{"compound": "a-SiO2 slab with 4.1 surface OH per nm²", "system": "bis(ethylcyclopentadienyl)ruthenium adsorbed on a full inhibitor layer of (dimethylamino)dimethyl(octyl)silane (bound by SiMe2(nOct)(NMe2) + H* → SiC10H23* + C2H7N; 2.8 per nm²), 1.45 nm² supercell", "method": "rev-vdW-DF2//r2SCAN+rVV10", "remark": "not checked against measurements; one patch of a glass that a learned potential made; the slab has a lower form", "adsorption energy for molecular (undissociated) adsorption, negative if favorable [eV]": -1.05}
{"compound": "bare Co(0001)", "system": "reaction MoO2Cl2 → MoO2Cl* + Cl* at a full inhibitor layer of butylphosphonic acid (bound by BuPO3H2 → PC4H10O3* + ½ H2; 5.4 per nm²), 1.47 nm² cell, gas at 10 Pa", "method": "transition-state theory on r2SCAN+rVV10", "remark": "not checked against measurements; from a constrained structure, not a true saddle; the inhibitors move aside, over an unknown barrier; the product can fall back, so it assumes a further step that takes 1 s; the top may be a constrained point on the way into the layer; with estimated vibrations", "log10 of the net rate per site in s⁻¹ at 250 °C, ignoring competing reactions": -26.7, "log10 of the net rate per site in s⁻¹ at 400 °C, ignoring competing reactions": -23.8, "log10 of the net rate per site in s⁻¹ at 550 °C, ignoring competing reactions": -21.8}
{"compound": "Si(110) surface with each topmost Si atom capped by one hydrogen atom", "system": "reaction Si-H* + HfCl4 → Si-HfCl3* + HCl, 1.25 nm² supercell", "method": "HSE06-D3(BJ)//r2SCAN+rVV10", "remark": "r2SCAN+rVV10 missed its lab check on barriers", "activation barrier from the adsorbed state [eV]": 1.98, "transition-state level, with the zero of energy at the separated reactants [eV]": 1.45}
{"compound": "bare Pt(111)", "system": "H2O adsorbed on a full inhibitor layer of acetylacetone (enol) (bound by Hacac → C5H7O2* + ½ H2; 2.4 per nm²), 1.67 nm² cell", "method": "r2SCAN+rVV10", "dipole moment change per cell upon adsorption (positive end outward = positive) [e Å]": -0.08, "work function change ΔΦ on adsorption [eV]": 0.08, "zero-point correction to the adsorption energy, ΔE_ZPE [eV]": 0.07, "harmonic entropy change of adsorption, ΔS_ads(250 °C, 1 bar) [J/(mol K)]": -133}
{"compound": "a-HfO2 slab with 6.7 surface OH per nm²", "system": "reaction Hf(NEtMe)4 → HfC12H32N4(H)* (in which the surface's O-H bond parts, with what it took from the surface in brackets; Hf(NEtMe)4 = tetrakis(ethylmethylamido)hafnium) at a full inhibitor layer of bis(dimethylamino)dimethylsilane (bound by SiMe2(NMe2)2 + H* → SiC4H12N* + C2H7N; 1.7 per nm²), less one molecule per cell,, in-plane cell area 1.19 nm², pressure of the gas 10 Pa", "method": "transition-state theory on HSE06-D3(BJ)//r2SCAN+rVV10", "remark": "not checked against measurements; a product has no bond to the surface, and might desorb; crowded by its periodic images; one patch of a glass that a learned potential made; the product can fall back, so it assumes a further step that takes 1 s; with estimated vibrations", "log10 of the net rate per site in s⁻¹ at 150 °C, ignoring competing reactions": -2.7, "log10 of the net rate per site in s⁻¹ at 250 °C, ignoring competing reactions": -3.3, "log10 of the net rate per site in s⁻¹ at 350 °C, ignoring competing reactions": -5.6}
{"compound": "a-Al2O3 slab with 7.2 surface OH per nm²", "system": "reaction Si2H6 → SiH2(SiH3)* + H* (with one of the surface's OH pulled off it and onto the Si, so that the unit has no bond to the surface), 1.11 nm² supercell", "method": "HSE06-D3(BJ)//r2SCAN+rVV10", "remark": "r2SCAN+rVV10 missed its lab check on barriers; a lower path may exist; one patch of a glass that a learned potential made; the saddle may be that of another motion; the slab has a lower form", "transition-state level, with the zero of energy at the separated reactants [eV]": 0.68}
{"compound": "Ru(0001) (clean surface)", "system": "reaction Hf(NMe2)4 → C8H23HfN4* + H* (by C-H scission; Hf(NMe2)4 = tetrakis(dimethylamido)hafnium) at a full inhibitor layer of pentanenitrile (bound by BuCN → C5H8N* + ½ H2; 2.5 per nm²), 1.57 nm² supercell", "method": "rev-vdW-DF2//r2SCAN+rVV10", "remark": "not checked against measurements", "transition-state level, with the zero of energy at the separated reactants [eV]": -0.07, "activation barrier from the adsorbed state [eV]": 0.61, "change in transition-state energy on inhibition, inhibited minus uninhibited, most favourable site on each surface [eV]": 2.76, "reaction energy from the separated reactants to the adsorbed products [eV]": -0.48}
{"compound": "W(110) (clean surface)", "system": "reaction Ta(NMe2)5 → Ta(NMe2)4* + NMe2* (Ta(NMe2)5 = pentakis(dimethylamido)tantalum) at a full inhibitor layer of butanethiol (bound by BuSH → C4H9S* + ½ H2; 6.1 per nm²), in-plane cell area 1.48 nm², pressure of the gas 10 Pa", "method": "transition-state theory on rev-vdW-DF2//r2SCAN+rVV10", "remark": "not checked against measurements; a surface atom is drawn up, over an unknown barrier; from a constrained structure, not a true saddle; its electronic state is in doubt; the final products' energy is unknown; with estimated vibrations", "log10 of the net rate per site in s⁻¹ at 150 °C, ignoring competing reactions": -130.4, "log10 of the net rate per site in s⁻¹ at 250 °C, ignoring competing reactions": -106.6, "log10 of the net rate per site in s⁻¹ at 350 °C, ignoring competing reactions": -90.5}
{"compound": "bare TiN(100) surface", "system": "(cyclopentadienyl)tris(dimethylamido)zirconium adsorbed on a full inhibitor layer of butanethiol (bound by BuSH → C4H9S* + ½ H2; 5.6 per nm²), less one molecule per cell,, 1.78 nm² supercell", "method": "transition-state theory on optB88-vdW//r2SCAN+rVV10", "remark": "not checked against measurements; its electronic state is in doubt; the reference layer relaxed to a lower form; with estimated vibrations", "log10 of the molecular desorption rate constant in s⁻¹ at 150 °C": 10.3, "log10 of the molecular desorption rate constant in s⁻¹ at 250 °C": 12.0, "log10 of the molecular desorption rate constant in s⁻¹ at 350 °C": 13.1}
{"compound": "amorphous Si3N4 with 4.3 NH2 and 4.3 NH per nm²", "system": "reaction N-H* + Ru(tmm)(CO)3 → N-Ru(CO)3(tmm·H)* (Ru(tmm)(CO)3 = tricarbonyl(trimethylenemethane)ruthenium) at a full inhibitor layer of octylphosphonic acid (bound by OctPO3H2 + NH2* → PC8H18O3* + NH3; 4.3 per nm²), 1.16 nm² cell, gas at 10 Pa", "method": "transition-state theory on r2SCAN+rVV10", "remark": "not checked against measurements; a structure isn't fully relaxed; energies may be too low, as the slab itself rearranged; from a constrained structure, not a true saddle; its edge-sharing tetrahedra may be unusually reactive; one patch of a glass that a learned potential made; other bonds change too; the slab has a lower form; with estimated vibrations", "log10 A (s⁻¹), reaction from the adsorbed state, 250 °C": 13.2}
{"compound": "Co native oxide surface model: wurtzite CoO(0001), 5.7 OH/nm², all bridging", "system": "reaction Mo(C6H6)2 → C12H11Mo* + H* (by C-H scission), 1.40 nm² supercell", "method": "rev-vdW-DF2//r2SCAN+rVV10", "remark": "r2SCAN+rVV10 missed its lab check on barriers; a lower path may exist; a structure isn't fully relaxed; this method nearly closes the oxide's gap", "transition-state level, with the zero of energy at the separated reactants [eV]": 0.91}
{"compound": "Si0.5Ge0.5(100) terminated with OH on the Si atom and H on the Ge atom of every dimer, on alternate sides of the row", "system": "reaction MoCl5 → MoCl4* + Cl* (opening one of the surface's Si-Ge bonds), in-plane cell area 1.22 nm², pressure of the gas 10 Pa", "method": "transition-state theory on r2SCAN+rVV10", "remark": "this method missed its lab check on sticking probabilities; one random arrangement of the alloy; with estimated vibrations", "log10 A (s⁻¹), reaction from the adsorbed state, 250 °C": 12.1, "log10 of the first-order rate constant for reaction of the adsorbed species, in s⁻¹, at 250 °C": 2.5}
{"compound": "hydroxylated wurtzite ZnO(0001), with 5.6 bridging OH per nm²", "system": "reaction [C4H9S]* + Ru(EtCp)2 → EtCp* + [C4H9S]Ru(EtCp) (Ru(EtCp)2 = bis(ethylcyclopentadienyl)ruthenium) at a full inhibitor layer of butanethiol (bound by BuSH + OH* → C4H9S* + H2O; 5.5 per nm²), less one molecule per cell,, 1.44 nm² cell", "method": "optB88-vdW//r2SCAN+rVV10", "remark": "not checked against measurements; from a constrained structure, not a true saddle; the polar slab has an unscreened field", "transition-state level, with the zero of energy at the separated reactants [eV]": 4.77, "activation barrier from the adsorbed state [eV]": 5.55}
{"compound": "a-WO3 with 4.1 OH/nm² (W native oxide model)", "system": "reaction O-H* + MoO2Cl2 → O-MoO2Cl* + HCl at a full inhibitor layer of butylphosphonic acid (bound by BuPO3H2 + OH* → PC4H10O3* + H2O; 1.4 per nm²), in-plane cell area 1.46 nm², pressure of the gas 10 Pa", "method": "transition-state theory on rev-vdW-DF2//r2SCAN+rVV10", "remark": "not checked against measurements; an unconfirmed saddle; one patch of a glass that a learned potential made; with estimated vibrations", "Arrhenius parameter Ea for the rate constant from the adsorbed state at 400 °C [eV]": 0.41, "log10 of the first-order rate constant for reaction of the adsorbed species, in s⁻¹, at 400 °C": 10.2, "decadic logarithm of the reverse reaction rate constant, k in s⁻¹, at 400 °C": 11.0, "log10 of the probability of reaction per gas-surface collision at 400 °C": -4.4}
{"compound": "hydroxylated monoclinic ZrO2(-111), with 4.5 bridging OH per nm², carrying the product of Ru(C6H6)(chd) → Ru(C6H6)* + chd", "system": "reaction Ru(C6H6)* + H2 → RuH(C6H6·H)*, 1.33 nm² supercell", "method": "r2SCAN+rVV10", "remark": "the path runs on past a lower product", "newly formed H-C bond length in the product [angstrom]": 1.29, "newly formed Ru-H bond length in the product [angstrom]": 1.63}
{"compound": "4H-SiC(0001), with one OH on each top Si atom", "system": "methoxo(methyl)bis(methylcyclopentadienyl)hafnium adsorbed, 0.98 nm² cell", "method": "r2SCAN+rVV10", "remark": "on the hexagonally stacked one of this polytype's two terraces", "shortest H–O distance between the molecule and the surface (H in the molecule, O in the surface) [angstrom]": 2.31, "total Bader charge of the adsorbed molecule [e]": 0.02}
{"compound": "GaN(0001), with OH on three in four of the top Ga atoms and H2O on the rest", "system": "reaction O-H* + Ru(EtCp)2 → O-Ru(EtCp)* + EtCpH (Ru(EtCp)2 = bis(ethylcyclopentadienyl)ruthenium), 1.05 nm² cell", "method": "r2SCAN+rVV10", "remark": "the polar slab has an unscreened field; the slab has a lower form", "H–C separation at the saddle point for the bond that forms [angstrom]": 1.09, "Ru–O separation at the saddle point for the bond that forms [angstrom]": 2.41, "O–H separation at the saddle point for the bond that breaks [angstrom]": 2.64, "smallest of the 5 scissile ruthenium–carbon bond distances at the transition state [angstrom]": 2.17, "longest of the 5 scissile Ru–C bond lengths in the TS geometry [angstrom]": 3.04, "lower limit on the imaginary-mode wavenumber at the TS [1/cm]": 29}
{"compound": "hydroxylated hexagonal La2O3(0001), with 10.0 OH per nm²", "system": "tetrakis(dimethylamido)hafnium adsorbed, 1.20 nm² cell", "method": "optB88-vdW//r2SCAN+rVV10", "remark": "not checked against measurements; includes a rearrangement of the surface; the slab has a lower form; the surface has many forms, and lower ones may exist", "adsorption energy for molecular (undissociated) adsorption, negative if favorable [eV]": -1.82}
{"compound": "Mo native oxide, modeled as a-MoO3 with 4.1 OH/nm²", "system": "reaction [C2H3O2]* + MoCl5 → Cl* + [C2H3O2]MoCl4* at a full inhibitor layer of acetic acid (bound by AcOH + OH* → C2H3O2* + H2O; 4.1 per nm²), less one molecule per cell,, 1.46 nm² supercell", "method": "HSE06-D3(BJ)//r2SCAN+rVV10", "remark": "not checked against measurements; a structure isn't fully relaxed; an unconfirmed saddle; one patch of a glass that a learned potential made; the reference layer relaxed to a lower form", "transition-state level, with the zero of energy at the separated reactants [eV]": 0.20}
{"compound": "bare C54-phase TiSi2(001)", "system": "reaction [C4H9S]* + Hf(NMe2)4 → NMe2* + [C4H9S]Hf(NMe2)3 (Hf(NMe2)4 = tetrakis(dimethylamido)hafnium) at a full inhibitor layer of butanethiol (bound by BuSH → C4H9S* + H*; 5.1 per nm²), less one molecule per cell,, in-plane cell area 1.57 nm², pressure of the gas 10 Pa", "method": "transition-state theory on r2SCAN+rVV10", "remark": "not checked against measurements; from a constrained structure, not a true saddle; the slab has a lower form; the true top may be higher; with estimated vibrations", "log10 of the net rate per site in s⁻¹ at 150 °C, ignoring competing reactions": -23.5, "log10 of the net rate per site in s⁻¹ at 250 °C, ignoring competing reactions": -20.4, "log10 of the net rate per site in s⁻¹ at 350 °C, ignoring competing reactions": -18.3}
{"compound": "a-InGaZnO4 slab with 6.9 surface OH per nm²", "system": "methoxo(methyl)bis(methylcyclopentadienyl)hafnium adsorbed, 1.16 nm² supercell", "method": "transition-state theory on optB88-vdW//r2SCAN+rVV10", "remark": "not checked against measurements; one patch of a glass that a learned potential made; the slab has a lower form", "Ea(molecular desorption, 250 °C) in the Arrhenius rate law [eV]": 1.60, "log10 of the molecular desorption rate constant in s⁻¹ at 150 °C": 3.1, "log10 of the molecular desorption rate constant in s⁻¹ at 250 °C": 6.8, "log10 of the molecular desorption rate constant in s⁻¹ at 350 °C": 9.2, "log10 of the molecular desorption rate constant in s⁻¹ at 450 °C": 11.0}
{"compound": "bare Mo(110)", "system": "reaction MoF6 → MoF5* + F* at a full inhibitor layer of butanal (bound by butanal → C4H7O* + ½ H2; 5.9 per nm²), less one molecule per cell,, 1.54 nm² cell", "method": "r2SCAN+rVV10", "remark": "not checked against measurements; other bonds change too; the inhibitors move aside, over an unknown barrier", "reaction energy from the separated reactants to the adsorbed products [eV]": -2.67}
{"compound": "disordered RuO2 layer on Ru(0001), with 3.8 OH per nm² (a model of ruthenium's native oxide), carrying the product of O-H* + RuO4 → O-RuO3(OH)*", "system": "reaction RuO3(OH)* + H2 → (RuO3(OH)·H2)* (with its H-H bond parted), 1.57 nm² supercell", "method": "rev-vdW-DF2//r2SCAN+rVV10", "remark": "not checked against measurements; its electronic state is in doubt; one patch of a glass that a learned potential made; the reference surface relaxed to a lower form; the surface rearranged as it relaxed", "activation barrier from the adsorbed state [eV]": 0.87, "transition-state level, with the zero of energy at the separated reactants [eV]": 0.89, "reaction energy from the separated reactants to the adsorbed products [eV]": -1.69}
{"compound": "Cu(111) (clean surface)", "system": "reaction Si2Cl6 → Si2Cl5* + Cl* at a full inhibitor layer of aniline (bound by aniline → C6H6N* + ½ H2; 5.4 per nm²), in-plane cell area 1.48 nm², pressure of the gas 10 Pa", "method": "transition-state theory on r2SCAN+rVV10", "remark": "not checked against measurements; a surface atom is drawn up, over an unknown barrier; from a constrained structure, not a true saddle; its electronic state is in doubt; with estimated vibrations", "log10 A (s⁻¹), reaction from the adsorbed state, 400 °C": 13.0, "log10 of the first-order rate constant for reaction of the adsorbed species, in s⁻¹, at 400 °C": -18.9}